Calculations on a surface Si atom (bonded to 3 Si, and to C of the adsorbate; 1.3 Å below the adsorbate-free surface's top heavy atom) beside reacted CO (inserted into a surface Si-Si bond) on clean Si(111)(2×2), adatom–rest-atom model (θ = 0.65 nm⁻²) with PBEsol ΔSCF on r²SCAN+rVV10 geometries (remark: the real surface's full reconstruction is left out; other products may be lower) yield a BE(Si 2p3/2) relative to E_vac of the surface prior to adsorption (single-line experimental calibration) of 104.33 eV and a Si 2p3/2 relative binding energy (substrate line set to zero) of 0.11 eV.
Calculations on a Si atom (in C2H10N3Si; bonded to H and 2 N, and to N of the surface) of the adsorbed product of the step N-SiH(NMe2)2* + N2H4 → N-SiH(NMe2)(NHNH2)* + HNMe2 (earlier: SiH(NMe2)3 binds at N-H and loses NMe2 as HNMe2) on (0001)-oriented β-Si₃N₄ with surface concentrations of 6.0 × 10¹⁴ NH₂/cm² and 6.0 × 10¹⁴ NH/cm² (θ = 0.67 nm⁻²) with HSE06 ΔSCF on r²SCAN+rVV10 geometries (remark: its lab check passed, but had no case like this; the product may have lower forms) yield a BE(Si 2p3/2) relative to E_vac of the surface prior to adsorption (single-line experimental calibration) of 105.18 eV and a Si 2p3/2 relative binding energy (substrate line set to zero) of 0.50 eV.
With PBEsol ΔSCF on r²SCAN+rVV10 geometries, we obtain for a surface Si atom (bonded to 4 O, and to Cl of the adsorbate; 1.4 Å below the adsorbate-free surface's top heavy atom) beside intact adsorbed HfCp2Cl2 on dried amorphous SiO2, with strained, exposed Si and 1.4 free OH per nm² (coverage 0.69 per nm²) (remark: its lab check passed, but had no case like this; one small patch, and a learned potential made the glass; the surface is metastable, as it has a lower form) a BE(Si 2p3/2) relative to E_vac of the surface prior to adsorption (single-line experimental calibration) of 109.23 eV and a Si 2p3/2 relative binding energy (substrate line set to zero) of 0.66 eV.
With r²SCAN ΔSCF on r²SCAN+rVV10 geometries, we obtain for a surface Si atom (bonded to 3 Ge, and to F of the adsorbate; 0.5 Å below the adsorbate-free surface's top heavy atom) beside reacted BF3 (split into BF2 (on Ge) and F (on Si)) on bare Si₀.₅Ge₀.₅(100) slab with surface dimers buckled in a p(2 × 2) pattern (θ = 0.82 nm⁻²) (remark: its lab check passed, but had no case like this; one random arrangement of the alloy; other products may be lower) a BE(Si 2p3/2) relative to E_vac of the surface prior to adsorption (single-line experimental calibration) of 105.27 eV, a Si 2p3/2 relative binding energy (substrate line set to zero) of 1.06 eV, an initial-state contribution to the Si 2p3/2 core-level shift relative to the substrate peak of 0.72 eV and a Si 2p3/2 XPS shift due to final-state effects, measured from the substrate's own peak of 0.34 eV.